formula  symmetry  system  method  remark  result
Br1 Cl1 I1 Pb1 Rb1  Pmmm, orthorhombic  -  LDA  -  harmonic mean of the directional hole effective masses 0.095 m0; shear modulus (VRH average) 8.95 GPa; Young's modulus E in the Hill approximation 24.38 GPa
Nb1 O4 Y1  Cmmm, orthorhombic  -  LAK  -  harmonic mean of the directional hole effective masses 2.287 m0; shear modulus (VRH average) 80.44 GPa; Young's modulus E in the Hill approximation 210.1 GPa; ν (Hill average) 0.306; longitudinal wave speed cL in a polycrystal 7.567 km/s
spinel MgRh2O4  -  -3% [001] uniaxial strain  PBEsol  doubtful  harmonic mean of the directional hole effective masses 5.234 m0
In1 Nb1 S4  I-4, tetragonal  -  r2SCAN+D3(BJ)  -  harmonic mean of the directional hole effective masses 0.989 m0
Ba2 Cl1 F1 O1  Cmme, orthorhombic  -  PBEsol  doubtful  harmonic mean of the directional hole effective masses 2.928 m0
Cd2 Hg1 S4 Zn1  P3m1, trigonal  under biaxial strain of -1.6% in the (0001) plane  TPSS  -  harmonic mean of the directional hole effective masses 0.314 m0
Br1 I1 Ni1  R3m, rhombohedral  -  PBE  -  harmonic mean of the directional hole effective masses 0.692 m0; largest local spin magnetic moment μ_spin 1.252 μB
Sr2WTeO8  I-4  -  PBEsol  doubtful  harmonic mean of the directional hole effective masses 3.116 m0
B-Nb2O5  C2/c  -1.6% uniaxial strain along [010]  PBE  -  harmonic mean of the directional hole effective masses 3.178 m0
S7 Se1 W4  P3m1, trigonal  -  rev-vdW-DF2  -  harmonic mean of the directional hole effective masses 0.901 m0
Mg1 O2 Zn1  Pmn2_1, orthorhombic  -  SCAN  doubtful  harmonic mean of the directional hole effective masses 0.935 m0
Cd1 S3 Se1 Zn3  Cm, monoclinic  +1.6% equibiaxial strain in (001), other strain components zero  LDA  -  harmonic mean of the directional hole effective masses 0.297 m0; E_strained − E_unstrained 5.902 meV per atom; mean in-plane stress (negative in compression) 2.769 GPa